Simulation summary

We ran r2SCAN on the (100) surface of La3Co2Zn2 in C2/m (ending in Zn over La) and found that its work function φ is 3.38 eV. We ran HSE06 on substitutional Cl on the O site in tetragonal zircon VBiO4 (remark: further charges may be stable) and found that its E(+1/0) - E_VBM is 2.39 eV and its E_CBM - E(+1/0) is 1.35 eV. We ran r²SCAN with HSE06 band edges on substitutional Al on the Zn site in K2Zn(H2P2O7)2·2H2O in No. 2 (under the most favorable growth conditions for the defect) (remark: further charges may be stable) and found that its defect formation energy of the +1 charge state for EF at the valence band edge is -2.93 eV. We ran r2SCAN on the (001) ZrCuKSe3 surface in No. 63 (top layer half a layer of KCuSe, then Se) and found that its occupied surface-state energy referenced to the valence band top is 0.27 eV, its onset of empty surface states below the bulk CB edge is 0.13 eV and its isotropic surface stress f (tensile positive) is 0.1 N/m. We ran r²SCAN+U on a substitutionally disordered alloy of Zn0.375Ni0.625WO4 in No. 13 and found that its alloy mixing energy E_mix is 0.6 meV/atom, its enthalpic interaction parameter is 0.014 eV per shared site, its density ρ is 7.91 g/cc and its relative volume deviation from Vegard's law is 0.0 %. We ran HSE06 on the complex formed by Au on a lattice site and interstitial Si in diamond cubic Si in No. 227 (remark: Au_Si–Si_i(+1) has rearranged away from the named sites) and found that its binding energy Eb (positive means attraction) for EF at the VBM is 2.58 eV and its binding energy Eb (positive means attraction) for EF at midgap is 3.34 eV. We ran r²SCAN with HSE06 band edges on substitutional Li on the Zn site in RhZnF5 in No. 15 (remark: further charges may be stable) and found that its E(0/−1) - E_VBM is 1.38 eV and its E_CBM - E(0/−1) is 1.85 eV. When the (100) ordered Hf0.8Zr0.2N surface in No. 87 (top layer HfN, then HfN and ZrN) is calculated with r2SCAN, the isotropic surface stress f (tensile positive) is 2.6 N/m.